Simulation summary

When magnesium substituting for hafnium near the interface of amorphous HfO2 on amorphous SiO2 (0.2 Å from interface 2 in a-SiO2, coordinated by 7 O) is calculated with TASK (remark: one site in one model; a metastable level in HSE06; not converged with the cell's size; the same calculation in HSE06 missed its lab check), the E(-1/-2) − E_V, with E_V of amorphous HfO2 is 0.33 eV.